Calculated properties

Au3Ag4 [C2/m], (001) slab, 12.5 Å film; r²SCAN+rVV10; surface energy: 1.19 J/m²
InGa2B2Sb5 [R3m], (11-20) slab, 8.2 Å film; DFT (LDA) (remark: doubtful: it includes the strain energy of another functional's geometry); surface energy: 0.51 J/m²
YHf2Zr3N6 [C2/m], (100) surface, 13.7 Å film; DFT-PBEsol; surface energy: 1.69 J/m²
CaIr2SiGe [P4/nmm], (100) slab, 8.3 Å film; DFT-HSE06 (remark: doubtful: it includes the strain energy of another functional's geometry); surface energy: 1.40 J/m²
RuCuAl4 [P4/mmm], (101) slab, 6.7 Å film; DFT-r2SCAN (remark: doubtful: it includes the strain energy of another functional's geometry); surface energy: 1.36 J/m²
Ag2Al [P4/nmm], (100) slab, 10.0 Å film; EAM (force field); surface energy: 1.09 J/m²
RhAl3 [P63/mmc], (11-20) slab, 10.6 Å film; r²SCAN+D3(BJ); surface energy: 1.60 J/m²
CsHgBrI2 [P21/m], (010) surface, 10.1 Å film; DFT-HSE06; surface energy: 0.05 J/m²
Pd2Au3Sn2 [C2/m], (010) surface, 5.2 Å film; DFT-HSE06 (remark: doubtful: it includes the strain energy of another functional's geometry); surface energy: 0.96 J/m²
Ag2S [P212121], (100) surface, 8.8 Å film; DFT-r2SCAN; surface energy: 0.19 J/m²
RhPt3 [Pm-3m], (111) slab, 4.5 Å film; WC (remark: doubtful: it includes the strain energy of another functional's geometry); surface energy: 2.22 J/m²
RhO2 [Pa-3], (110) surface, 6.8 Å film; MACE-MPA-0 (machine-learned potential); surface energy: 1.17 J/m²
NiRhF6 [R-3], (10-10) slab, 4.3 Å film; PET-OMat-S (machine-learned potential); surface energy: 0.72 J/m²
Sc2MnRh3 [Cmmm], (100) slab, 8.7 Å film; DFT-r2SCAN; surface energy: 1.93 J/m²
TiCoAgAl [P4mm], (110) slab, 12.1 Å film; DFT-HSE06 (remark: doubtful: it includes the strain energy of another functional's geometry); surface energy: 1.34 J/m²
MgGa2Al2 [I4/mmm], (100) slab, 4.1 Å film; DFT-PBEsol; surface energy: 0.88 J/m²